- amorphous InGaZnO4 (cooled at 270 K/ps), O atom (bonded to 3 In; 2.75 Å from the defect) at an O vacancy holding two H (charge 0; as two H on metals; the missing O was bonded to 2 In and 2 Zn; nearest metals Zn at 1.8 Å, Zn at 2.0 Å, In at 2.2 Å, Ga at 3.4 Å and Ga at 3.5 Å): r²SCAN (remark: not checked against measurements; a learned potential made the glass; includes a lasting rearrangement of the glass; with the core hole its sign may differ) initial-state O 1s core-level binding energy shift relative to the O average in the defect-free film -0.53 eV, defect-induced initial-state shift in the O 1s binding energy of the same atom 0.07 eV